DFT results

According to r2SCAN, (111) cleavage through a layer of interstitial O in cubic CoSi2 (space group Fm-3m) (fluorite-type structure, 2.05 O per nm² (1 per 4 primitive surface cells), charge-neutral cell, cleaved between atomic planes 1.53 Å apart, Si-terminated on both sides) has a rigid decohesion energy at an opening of 0.25 Å of 0.402 J/m2, a rigid decohesion energy at an opening of 0.45 Å of 0.994 J/m2, a rigid decohesion energy at an opening of 0.65 Å of 1.587 J/m2, a rigid decohesion energy at an opening of 0.9 Å of 2.213 J/m2, a rigid decohesion energy at an opening of 1.4 Å of 2.990 J/m2 and a rigid decohesion energy at an opening of 2.2 Å of 3.334 J/m2. At the r2SCAN level, cleavage fracture on (10-10) planes in hexagonal Mg (space group P63/mmc) (cleaved between atomic layers spaced 1.83 Å apart) shows a rigid decohesion energy at an opening of 1.05 Å of 0.681 J/m2, a rigid decohesion energy at an opening of 1.4 Å of 0.904 J/m2, a rigid decohesion energy at an opening of 1.9 Å of 1.122 J/m2, a rigid decohesion energy at an opening of 2.6 Å of 1.289 J/m2, a rigid decohesion energy at an opening of 3.6 Å of 1.393 J/m2 and an unrelaxed W_sep at large separation of 1.441 J/m2. At the r2SCAN level, cleavage fracture on (010) planes in monoclinic ZrO2 (space group P21/c) (baddeleyite form, cell edges a < b < c, 99° between a and c, bulk layer spacing 0.08 Å at the cut, each face ending in oxygen) shows a rigid decohesion energy at an opening of 1.05 Å of 3.541 J/m2, a rigid decohesion energy at an opening of 1.4 Å of 4.437 J/m2, a rigid decohesion energy at an opening of 1.9 Å of 5.163 J/m2, a rigid decohesion energy at an opening of 2.6 Å of 5.591 J/m2, a rigid decohesion energy at an opening of 3.6 Å of 5.777 J/m2 and an unrelaxed W_sep at large separation of 5.831 J/m2. At the r2SCAN level, cleavage fracture on (10-10) planes in hexagonal SnAu (space group P63/mmc) (NiAs prototype, cleavage between planes spaced 1.26 Å, both surfaces ending in Sn) shows a rigid decohesion energy at an opening of 1.4 Å of 0.914 J/m2, a rigid decohesion energy at an opening of 1.9 Å of 1.085 J/m2, a rigid decohesion energy at an opening of 2.6 Å of 1.211 J/m2, a rigid decohesion energy at an opening of 3.6 Å of 1.274 J/m2 and an unrelaxed W_sep at large separation of 1.302 J/m2. According to r2SCAN, (111) cleavage through a layer of interstitial Li in cubic C (space group Fd-3m) (1 Li per 4 primitive in-plane unit cells (planar density 4.56 × 10¹⁴ cm⁻²), electrically neutral cell, fracture plane between layers initially 1.54 Å apart) has a rigid decohesion energy at an opening of 2.2 Å of 6.008 J/m2 and an unrelaxed W_sep at large separation of 6.267 J/m2. At the r2SCAN level, cleavage on the (11-20) plane of MoP (space group P-6m2) (WC-type structure, cut between atomic planes 1.62 Å apart, with Mo and P outermost on both sides) (remark: r2SCAN probably overstates the clean faces' magnetism) shows a rigid decohesion energy at an opening of 1.4 Å of 4.330 J/m2, a rigid decohesion energy at an opening of 1.9 Å of 4.978 J/m2, a rigid decohesion energy at an opening of 2.6 Å of 5.388 J/m2, a rigid decohesion energy at an opening of 3.6 Å of 5.591 J/m2 and an unrelaxed W_sep at large separation of 5.664 J/m2.